Within r2SCAN+rVV10, erbium-doped wurtzite GaN (50% of cation sites) (unstressed, one Ga24Er24N48 SQS, uniform polarity inversion across the flat-layer hexagonal state) (remark: this method missed its lab check; real films switch at far lower fields) is found to have an intrinsic coercive field for forward switching, from the steepest slope of the energy path of 13.2 MV/cm and an intrinsic E_c from the steepest slope of the path (backward) of 13.5 MV/cm.
polar o-Hf0.5Zr0.5O2 co-doped on the cation sublattice with Sc (3.12%) and Ta (3.12%) (zero stress, single Hf15Zr15ScTaO64 SQS, homogeneous polarization switching via the tetragonal phase) was studied in LDA (remark: the same calculation in r2SCAN+rVV10 missed its lab check; real films switch at far lower fields), where its intrinsic coercive field for forward switching, from the steepest slope of the energy path equals 14.7 MV/cm and its intrinsic E_c from the steepest slope of the path (backward) equals 14.9 MV/cm.
polar orthorhombic (Pca21) ZrO2 with Ce on 12.5% of the cation sites, with the dopants filling adjacent cation planes in turn, normal to the polar phase's b axis (stress-free, Zr28Ce4O64 cell, uniform polarization reversal with oxygen crossing the cation planes, through Pbcm) was studied in PBEsol (remark: the same calculation in r2SCAN+rVV10 missed its lab check; real films switch at far lower fields), where its intrinsic coercive field for forward switching, from the steepest slope of the energy path equals 13.2 MV/cm and its intrinsic E_c from the steepest slope of the path (backward) equals 13.3 MV/cm.
polar orthorhombic (Pca21) HfO2 ((001) film at 0% biaxial strain, uniform polarization reversal with oxygen crossing the cation planes, through Pbcm) was studied in PBEsol (remark: the same calculation in r2SCAN+rVV10 missed its lab check; real films switch at far lower fields), where its intrinsic coercive field for forward switching, from the steepest slope of the energy path equals 18.1 MV/cm and its intrinsic E_c from the steepest slope of the path (backward) equals 18.1 MV/cm.
Within LDA, w-GaN (biaxially strained (0%) (0001) film, coherent polarization reversal through the layered hexagonal phase) (remark: the same calculation in r2SCAN+rVV10 missed its lab check; real films switch at far lower fields) is found to have an intrinsic coercive field for forward switching, from the steepest slope of the energy path of 47.7 MV/cm and an intrinsic E_c from the steepest slope of the path (backward) of 47.7 MV/cm.
Within PBEsol, HfO2:Ca (Pca2₁, 3.12% cation-site substitution, 1.56% of O sites vacant for charge balance) (biaxially strained (0%) (111) film, single Hf31CaO63 SQS, coherent polarization reversal by exchange of the polar and nonpolar spacer layers) (remark: the same calculation in r2SCAN+rVV10 missed its lab check; another path to the same state is lower; real films switch at far lower fields) is found to have an intrinsic coercive field for forward switching, from the steepest slope of the energy path of 14.7 MV/cm and an intrinsic E_c from the steepest slope of the path (backward) of 12.6 MV/cm.
Ca-Ti co-doped wurtzite GaN with 8.33% Ca and 8.33% Ti on the cation sites (unstressed, one Ga40Ca4Ti4N48 SQS, uniform polarity inversion across the flat-layer hexagonal state) was studied in r2SCAN (remark: the same calculation in r2SCAN+rVV10 missed its lab check; real films switch at far lower fields), where its intrinsic coercive field for forward switching, from the steepest slope of the energy path equals 33.8 MV/cm and its intrinsic E_c from the steepest slope of the path (backward) equals 32.8 MV/cm.
Hf0.5Zr0.5O2:Ga (Pca2₁, 6.25% cation-site substitution, 1.56% of O sites vacant for charge balance) ((111) film with ε_xx = ε_yy = 0% in the film plane, one Hf15Zr15Ga2O63 SQS supercell, all polar units switched together via the tetragonal phase) was studied in r2SCAN+rVV10 (remark: this method missed its lab check; the tetragonal structure is distorted; real films switch at far lower fields), where its intrinsic coercive field for forward switching, from the steepest slope of the energy path equals 8.2 MV/cm and its intrinsic E_c from the steepest slope of the path (backward) equals 4.6 MV/cm.
oxygen-deficient ferroelectric o-phase ZrO2 (Pca2_1), uncompensated, O-site vacancy fraction 1.56% (zero stress, Zr32O63 supercell, homogeneous switching via Pbcm with O atoms crossing the cation planes) was studied in LDA (remark: the same calculation in r2SCAN+rVV10 missed its lab check; real films switch at far lower fields), where its intrinsic coercive field for forward switching, from the steepest slope of the energy path equals 13.4 MV/cm and its intrinsic E_c from the steepest slope of the path (backward) equals 13.5 MV/cm.
lanthanum-doped wurtzite Al0.67Sc0.33N (8.33% of cation sites) ((0001) film, +2% biaxial strain, Al28Sc16La4N48 SQS cell, homogeneous polarization switching via the h-BN-like structure) was studied in r2SCAN+rVV10 (remark: this method missed its lab check; real films switch at far lower fields), where its intrinsic coercive field for forward switching, from the steepest slope of the energy path equals 19.3 MV/cm and its intrinsic E_c from the steepest slope of the path (backward) equals 20.3 MV/cm.
ZrO2:Be (Pca2₁, 3.12% cation-site substitution, 1.56% of O sites vacant for charge balance) (zero stress, single Zr31BeO63 SQS, homogeneous polarization switching via the tetragonal phase) was studied in PBEsol (remark: the same calculation in r2SCAN+rVV10 missed its lab check; real films switch at far lower fields), where its intrinsic coercive field for forward switching, from the steepest slope of the energy path equals 6.9 MV/cm and its intrinsic E_c from the steepest slope of the path (backward) equals 14.8 MV/cm.
Within PBEsol, HfO2:Ti (Pca2₁, Ti on 6.25% of cation sites) (biaxially strained (+1%) (111) film, single Hf30Ti2O64 SQS, coherent polarization reversal by exchange of the polar and nonpolar spacer layers) (remark: the same calculation in r2SCAN+rVV10 missed its lab check; real films switch at far lower fields) is found to have an intrinsic coercive field for forward switching, from the steepest slope of the energy path of 11.5 MV/cm and an intrinsic E_c from the steepest slope of the path (backward) of 11.5 MV/cm.
Within r2SCAN, Hf0.5Zr0.5O2:Ca (Pca2₁, 3.12% cation-site substitution, 1.56% of O sites vacant for charge balance) (mechanically free, single SQS configuration Zr16Hf15CaO63, uniform polarization flip, spacer layers turn polar and polar layers turn into spacers) (remark: the same calculation in r2SCAN+rVV10 missed its lab check; another path to the same state is lower; real films switch at far lower fields) is found to have an intrinsic coercive field for forward switching, from the steepest slope of the energy path of 14.2 MV/cm and an intrinsic E_c from the steepest slope of the path (backward) of 10.1 MV/cm.
Within r2SCAN+rVV10, Mg-Hf co-doped wurtzite GaN with 25% Mg and 25% Hf on the cation sites (unstressed, one Ga24Mg12Hf12N48 SQS, uniform polarity inversion across the flat-layer hexagonal state) (remark: this method missed its lab check; real films switch at far lower fields) is found to have an intrinsic coercive field for forward switching, from the steepest slope of the energy path of 11.3 MV/cm and an intrinsic E_c from the steepest slope of the path (backward) of 12.3 MV/cm.
Hf0.5Zr0.5O2:Mg (Pca2₁, 3.12% cation-site substitution, 1.56% of O sites vacant for charge balance) (uniform cation-plane-crossing switching path through Pbcm (oxygen crosses), (001) film, ε_biax = -2%, one quasirandom Zr16Hf15MgO63 cell) was studied in LDA (remark: the same calculation in r2SCAN+rVV10 missed its lab check; real films switch at far lower fields), where its intrinsic coercive field for forward switching, from the steepest slope of the energy path equals 19.3 MV/cm and its intrinsic E_c from the steepest slope of the path (backward) equals 19.4 MV/cm.
polar orthorhombic (Pca21) HfO2 with Dy on 12.5% of the cation sites and compensating vacancies on 3.12% of the O sites (stress-free, one quasi-random Hf28Dy4O62 cell, uniform polarization reversal with the polar and spacer layers swapping roles) was studied in r2SCAN+rVV10 (remark: this method missed its lab check; real films switch at far lower fields), where its intrinsic coercive field for forward switching, from the steepest slope of the energy path equals 9.5 MV/cm and its intrinsic E_c from the steepest slope of the path (backward) equals 3.5 MV/cm.